crystal & symmetry & case & theory & remark & electron affinity χ [eV] \\
\hline
ScBr2I & C2/m & nanosheet, 2 layers thick & rVV10 & - & 4.39 \\
NaLi2Sb & Fm-3m & (110) surface, 16.7 Å film & DFT (PBEsol) & - & 2.93 \\
CdClI & P21/m & sheet, 3 layers & HISS & - & 3.32 \\
GaTaO4 (gallium orthotantalate) & C2/m & (001)-oriented surface, 12.8 Å thick & hybrid DFT (HSE06) & - & 2.66 \\
AlSiO3 & - & slab model of the (10-10) surface, around 8 Å in thickness, indices relative to the ordered structure's axes, outermost O exchanged for S & DFT (PBEsol) & - & 2.79 \\
RbAlSbH & R3m & (11-20)-oriented surface, 8.7 Å thick & DFT-LDA & - & 2.74 \\
GeSSe & P21/c & nanosheet, 2 layers thick & SCAN+rVV10 & - & 3.94 \\
InGa4As2Sb3 & R3m & (11-20)-oriented surface, 8.5 Å thick & DFT (PBEsol) & - & 3.97 \\
Ge4Si & C2/m & (100)-oriented surface, 17.2 Å slab, dangling bonds saturated with H & vdW-DF & - & 3.71 \\
CuPbAsO4 & P-1 & (001) surface, 15.0 Å film & DFT (r2SCAN) & - & 4.58 \\
BiInSb2Se6 & Cm & nanosheet, 2 layers thick & r2SCAN+D4 & doubtful & 4.61 \\
WSTe & - & S_W[0] (6-fold site) in a sheet, supercell size: 36 atoms & LAK & - & 4.10 \\
SnH2F2 & P21 & sheet, 2 layers & rVV10 & - & 2.14 \\
CoSeS & P213 & (001)-oriented surface, 5.6 Å thick & DFT (PBEsol) & - & 4.73 \\
InSbSnS & R3m & (11-20) surface, 9.5 Å film & DFT-LDA & - & 4.08 \\
Li2SiO3 (dilithium metasilicate) & Cmc21 & (110)-oriented surface, 4.7 Å thick & DFT (PBEsol) & - & 1.73 \\
HgZn2S2Se & P3m1 & (11-20)-oriented surface, 6.0 Å thick & hybrid DFT (HSE06) & - & 3.81 \\
ZrNH & F-43m & (110)-oriented surface, 5.3 Å thick & DFT (PBEsol) & - & 3.43 \\
Cd4ZnSeTe4 & Cm & (010)-oriented surface, 8.9 Å thick & r2SCAN+D4 & - & 3.74 \\
Cd3Zn2S5 & Imm2 & (100)-oriented surface, 5.9 Å thick & DFT (PBEsol) & - & 3.97 \\
ZrO2 (zirconium(IV) oxide) & - & slab model of the (110) surface, around 7 Å in thickness & WC & - & 2.62 \\
Sr2ZnPAs & Cmc21 & (100)-oriented surface, 4.2 Å thick & optB88-vdW & - & 2.80 \\
RbPS3 & Immm & (110)-oriented surface, 16.1 Å thick & DFT-LDA & - & 3.38 \\
In5GaP6 & C2 & (100)-oriented surface, 6.2 Å thick & HISS & - & 4.28 \\